First-principles data

According to r2SCAN+rVV10, PH3 adsorbed on Si-CH3-terminated a-SiO2 (4.1 Si-CH3 nm⁻²) (coverage 0.69 × 10¹⁴ cm⁻², molecular state) (remark: one small patch, and a learned potential made the glass) has a nearest nonbonded approach of adsorbate P to surface O of 3.43 angstrom and a largest change in d(P–H) from the free to the adsorbed molecule of -0.002 angstrom.